DFT results

Formula  Symmetry  System  Theory  Remark  Result
Al3O3N  No. 166  -  r²SCAN  -  cell volume per atom 9.1 A^3/atom
InMoO3  No. 62  -  r²SCAN+U  -  cell volume per atom 12.0 A^3/atom
Cd3Mn5O8  I-43m  -  r²SCAN+U  -  formation energy per atom -1.68 eV per atom
Mg2HgO3  No. 166  -  r²SCAN  -  calculated density 6.98 g/cm³; formation energy ΔEcp relative to the most competing phases 23 meV per atom; cohesive energy 4.16 eV per atom
CaSiAs2S6  No. 8  -  r²SCAN  -  calculated density 2.51 g/cm³; formation energy ΔEcp relative to the most competing phases 97 meV per atom; cohesive energy 3.74 eV per atom
La3ScAs4  P63/mmc  -  r²SCAN+rVV10  -  magnetization M 0.00 Bohr magnetons per atom
SiP2ON4  No. 147  no spin  r²SCAN+rVV10  -  cell volume per atom 11.2 A^3/atom
CrPoI  No. 164  -  r²SCAN  -  r2SCAN saturation magnetization μ_0M_s 0.00 T
Co2BPSe6  Pmn21  -  r²SCAN+rVV10  -  calculated density 5.85 g/cm³; formation energy ΔEcp relative to the most competing phases 168 meV per atom; cohesive energy 3.75 eV per atom; electronic density of states at the Fermi level N(EF) 0.22 per eV per atom
Y2NiSnSe6  No. 5  -  r²SCAN+rVV10  -  maximum local magnetic moment 1.07 μ_B; saturation magnetic polarisation Js 0.01 T; absolute value of the spin polarization at EF 2 %
MgHfMn2  No. 8  -  r²SCAN  -  calculated density 7.28 g/cm³; formation energy ΔEcp relative to the most competing phases 141 meV per atom; cohesive energy 3.64 eV per atom; electronic density of states at the Fermi level N(EF) 0.62 per eV per atom
Y4Mn3Co3Al2  P-6m2  -  r²SCAN  -  calculated density 5.72 g/cm³; formation energy ΔEcp relative to the most competing phases 87 meV per atom; cohesive energy 4.16 eV per atom; electronic density of states at the Fermi level N(EF) 0.61 per eV per atom
Y2Co2Se5  Imm2  -  r²SCAN+rVV10  -  formation energy per atom -1.29 eV per atom
ordered Sn0.25Ge0.25Si0.5  No. 2  -  r²SCAN  -  cell volume per atom 24.4 A^3/atom
Ni2GaAs  No. 31  (011) surface, no spin  r²SCAN  -  surface formation energy 1.36 J/m^2
SmNi3Al4O12  No. 204  -  r²SCAN  4f levels left out  theoretical direct band gap 1.36 eV